| crystal | symmetry | theory | result |
|---|---|---|---|
| La2C2Se | C2/c | DFT-r2SCAN | avg. Bader vol. (La) 22.1 Å3; avg. Bader vol. (C) 15.5 Å3; avg. Bader vol. (Se) 34.5 Å3 |
| CsVN2 | Fd-3m, No. 227 | DFT-r2SCAN | electron DOS effective mass 0.71 m_0; conduction-band effective DOS at 300 K 1.5e+19 per cm³; splitting between the lowest and second-lowest conduction bands 0.00 eV; effective mass of holes 0.32 m_0; hole density-of-states effective mass 2.9 m_0; effective valence band density of states (300 K) 1.3e+20 per cm³ |
| CuCr2WO8 | Cmmm, No. 65 | r2SCAN+U | ΔH_f -1.8 eV per atom |
| LiUBr6 | C2/c, No. 15 | r2SCAN+rVV10 | valence-band separation E_v1 − E_v2 within the VBM spin channel 0.45 eV |
| LiFe(SeO3)2 | I-42d, No. 122 | r2SCAN+U | fractional change in magnetic moment per fractional change in volume -0.01; bulk modulus B 44.5 GPa |
| PdSeS | P3m1 | r2SCAN+rVV10 | density of electronic states at ε_F 0.35 per eV per atom |
| Li2GaAlSi2O8·2H2O | P21, No. 4 | r2SCAN shifted to the HSE06 gap | principal index of refraction at λ = 589 nm with vibration direction 9° from c 1.53; refractive index at 589 nm nearly normal to the bc plane 1.53; refractive index along the b axis at 589 nm 1.55 |
| Ni8PtB2 | C2/m | DFT-r2SCAN | magnetic moment at the Pt site 0.08 μ_B |
| PuP2O7 | Pa-3, No. 205 | DFT-r2SCAN | saturation magnetization 0.27 T |
| TaNi9Al2 | P4/mmm, No. 123 | DFT-r2SCAN | Al quadrupolar coupling magnitude 0.156 MHz; Al NQR frequency ν_NQR (highest line) 0.047 MHz |
| CaAu11Sn | C2/m, No. 12 | DFT-r2SCAN | average imaginary part of the interband relative permittivity (800–2500 nm) 52 |
| Mg4Ag2In5 | P2/m | DFT-r2SCAN | avg. Bader vol. (Mg) 7.1 Å3; avg. Bader vol. (Ag) 28.3 Å3; avg. Bader vol. (In) 31.1 Å3 |